DFT results

1. trigonal HfTaZr intermetallic [P3m1]: DFT-PBEsol volume 20.2 Å³/atom
2. Ce3In2 [Immm]: DFT-PBEsol net moment 0.44 μB/atom